Calculated properties

* Hf6AlN (11-20) surface (space group R-3, rhombohedral), slab thickness = 4.1 Å: DFT-PBEsol workfunction 3.60 eV
* SrYCuSTe2 (space group Cmcm, orthorhombic): DFT-PBEsol 50th-percentile optical transition energy 3.756 eV
* ordered Mg0.5Zn0.5O (100) surface (space group Pmma, orthorhombic), slab thickness = 10.6 Å: r²SCAN+D4 ionization potential 5.30 eV
* NbSn2S5Se (space group P1, triclinic), Ga dopant on a Sn site (next to 6 S), 1/8 substitution: optB88-vdW N(E) within ~0.4 eV of EF 0.233 states/eV per atom
* ScPt, slab model of the (110) surface, around 14 angstroms thick, outermost platinum swapped out for iridium: hybrid DFT (HSE06) workfunction 3.89 eV
* Ba4PtPd2 (space group I-42d, tetragonal), neutral Pd-on-Pt antisite defect, vs. pure elements, 28 atoms/cell: DFT (r2SCAN) formation enthalpy 0.68 eV
* Li2Cu2TiS4 (001) surface (space group I-42m, tetragonal), slab thickness = 5.6 Å: DFT (LDA) (remark: doubtful: it includes the strain energy of another functional's geometry) surface energy σ 0.60 J m-2
* AgInSn3 (space group C2/m, monoclinic): r²SCAN+SOC (remark: doubtful: it includes the strain energy of another functional's geometry) E_f 0.15 eV atom⁻¹
* Y4PtZn2Al (11-20) surface (space group R-3m, rhombohedral), slab thickness = 7.5 Å: DFT (LDA) (remark: doubtful: it includes the strain energy of another functional's geometry) surface energy σ 1.42 J m-2
* RbIrPoO6 (space group P312, trigonal), neutral Li interstitial, vs. pure elements, 27 atoms/cell: hybrid DFT (HSE06) (remark: doubtful: it includes the strain energy of another functional's geometry) formation enthalpy -2.29 eV
* Zr2S3Te (space group C2/m), neutral Te vacancy, 36-atom cell: rVV10 N(E) within ~0.4 eV of EF 0.393 states/eV per atom
* Sb2TaVO8 (space group Cm, monoclinic): MACE-MPA-0 (machine-learned potential) atomic volume 13.7 A^3/atom
* stannite-type Cu2HgGeS4, P dopant on a Ge site, 1/4 substitution: r²SCAN+D3(BJ)-ATM energy of substitution 1.61 eV
* ZnSiO3 (space group Pnc2, orthorhombic), Mg dopant on a Zn site, 1/8 substitution: TASK calculated maximum bandgap in the neighbourhood of the Fermi energy 4.822 eV, calculated energy separation between the highest filled and lowest empty states 4.822 eV
* Hf3Zr2ScCoBi2 (space group Ama2): MACE-MPA-0 (machine-learned potential) atomic volume 21.8 A^3/atom
* UPtGa (space group P-62m, hexagonal): DFT (r2SCAN) net magnetic moment μ 0.80 μB per atom [experiment: saturation moment per atom 0.4 μB (Fe2P type, polycrystal, 4.2 K, spontaneous moment)]
* InGaAlP3 (space group Cc), (010) surface, 5.9 Å film: WC ionization potential 5.21 eV
* La2Y6AgAu3 (space group I4mm, tetragonal): DFT-PBEsol theoretical density 8.046 g/cc, mean nearest-neighbour (NN) spacing 3.135 Å, lattice parameter a 5.041 Å, lattice constant c 24.53 Å, average bond length from Ag to its 8 closest atoms 3.081 Å, average bond length from Au to its 8 closest atoms 3.070 Å
* Zr2PdAl2 (100) surface (space group P4/mbm, tetragonal), slab thickness = 12.9 Å: DFT (r2SCAN) N(E) within ~0.2 eV of EF 0.544 states/eV per atom
* AuAgCuIn3 (space group C2/m, monoclinic), neutral missing Cu atom, 36-atom host supercell: hybrid DFT (HSE06) N(E) within ~0.4 eV of EF 0.297 states/eV per atom
* HfW2RuO8 (space group Cmm2, orthorhombic): hybrid DFT (HSE06) (remark: doubtful: the average over energy may be far from the value at the Fermi level itself, and can even change the other way) N(E) within ~0.4 eV of EF 0.095 states/eV per atom
* Cs2CaI4 (100) surface (space group I4/mmm, tetragonal), slab thickness = 12.1 Å: hybrid DFT (HSE06) mean nearest-neighbour (NN) spacing 3.305 Å, film thickness t from the outermost nuclear positions 9.759 Å, minimum atomic pair distance r_min 3.046 Å
* GdTe3 (space group Cmcm, orthorhombic), nanosheet, 2 monolayers: rVV10+SOC (remark: doubtful) N(E) within ~0.2 eV of EF 0.445 states/eV per atom
* ZrNi2Si6 (space group Immm): DFT-PBEsol N(E) within ~0.4 eV of EF 0.407 states/eV per atom